Formula & Symmetry & Case & Functional & Remark & Top optical phonon [cm⁻¹] \\
\hline
intermetallic Zr$_{2}$CrHf$_{2}$Mn & Cmcm & - & DFT (r2SCAN) & without LO-TO splitting & 277 \\
Pd5PbAs & P4/mmm & - & PET-MAD-S 1.6 (machine-learned potential) & without LO-TO splitting & 218 \\
LuGaO$_{3}$ (lutetium gallium oxide) & C2/m & - & DFT-PBEsol & without LO-TO splitting & 702 \\
intermetallic W$_{4}$Ir$_{3}$RhCo$_{2}$ & C2 & - & MACE-MPA-0 (machine-learned potential) & without LO-TO splitting & 216 \\
MgZrN2 & P3m1 & - & PET-MAD-S 1.6 (machine-learned potential) & without LO-TO splitting & 661 \\
YGaSe$_{3}$ (yttrium gallium selenide) & Pnma & - & MACE-MPA-0+D3(BJ) (machine-learned potential) & without LO-TO splitting & 208 \\
Lu$_{2}$ScAlO$_{6}$ (lutetium scandium aluminum oxide) & C2/m & uniaxial [010] strain of +1.5% & DFT-PBEsol & without LO-TO splitting & 708 \\
Sr$_{4}$N$_{4}$ClF & C2 & - & SevenNet-l3i5 (machine-learned potential) & without LO-TO splitting & 1145 \\
intermetallic Fe$_{3}$Pb$_{2}$ & R-3m & - & MACE-MPA-0 (machine-learned potential) & without LO-TO splitting & 208 \\
Au$_{3}$PSe$_{4}$ & I-42m & - & DFT (r2SCAN) & without LO-TO splitting & 326 \\
C$_{4}$H$_{5}$BrN$_{2}$O & P-1 & under 1 GPa pressure & r²SCAN+D3(BJ) & without LO-TO splitting & 3617 \\
C$_{5}$H$_{5}$FIN & P2$_{1}$/m & - & rVV10 & without LO-TO splitting & 3168 \\
NbAuIn & P63/mmc & - & DFT-PBEsol & without LO-TO splitting & 193 \\
AlSnCo$_{2}$Ir$_{2}$Hf$_{2}$ & P-4m2 & - & PET-OMat-S (machine-learned potential) & without LO-TO splitting & 285 \\
intermetallic FeIr$_{8}$ & I4/mmm & - & PET-OMat-S (machine-learned potential) & without LO-TO splitting & 202 \\
intermetallic Mn$_{3}$FeCo$_{4}$ & Pmmm & - & PET-OMat-S (machine-learned potential) & without LO-TO splitting & 297 \\
intermetallic TaCoNiAl$_{5}$ & Pmm2 & - & MACE-MPA-0 (machine-learned potential) & without LO-TO splitting & 383 \\
YCo2Mg3 & P6/mmm & - & HSE03 & without LO-TO splitting & 407 \\
W$_{3}$GaC$_{2}$ (tungsten gallium carbide) & P6$_{3}$/mmc & - & PET-OMAD-S (machine-learned potential) & without LO-TO splitting & 754 \\
SnPb$_{4}$Se$_{2}$Te$_{3}$ & Imm2 & - & GFN1-xTB (tight binding) & without LO-TO splitting & 184 \\
intermetallic Ca$_{3}$NbAu$_{4}$ & P4/mmm & - & PET-MAD-S 1.6 (machine-learned potential) & without LO-TO splitting & 201 \\
intermetallic MoPd$_{4}$ & I4/mmm & - & PET-MAD-S 1.6 (machine-learned potential) & without LO-TO splitting & 238 \\
URbO$_{3}$Cl & P2$_{1}$/m & uniaxial [100] strain of +2% & DFT-PBEsol & without LO-TO splitting & 817 \\
LaP$_{2}$ (lanthanum phosphide) & Fm-3m & - & HSEsol & without LO-TO splitting & 201 \\
TlYbS$_{2}$ (thallium ytterbium sulfide) & P6$_{3}$/mmc & - & DFT-PBEsol & without LO-TO splitting & 286 \\
PbRb$_{2}$Ge$_{2}$Te$_{4}$ & C2/m & - & SevenNet-0 (machine-learned potential) & without LO-TO splitting & 131 \\
GdCoGe3 & Cmmm & - & PET-OMat-S (machine-learned potential) & without LO-TO splitting & 294 \\
AuSbO$_{2}$ & R-3m & - & MACE-MPA-0 (machine-learned potential) & without LO-TO splitting & 451 \\
InGaSb$_{2}$ (indium gallium antimonide) & P4/mmm & - & DFT-PBEsol & without LO-TO splitting & 149 \\
Al7Sb5As2 & R3m & - & MACE-MPA-0 (machine-learned potential) & without LO-TO splitting & 328 \\
Pd$_{4}$HgO$_{8}$ (palladium mercury oxide) & R-3m & - & SevenNet-l3i5 (machine-learned potential) & without LO-TO splitting & 568 \\
intermetallic CsSrBi & P4/nmm & - & PBEsol+D3(BJ) & without LO-TO splitting & 141 \\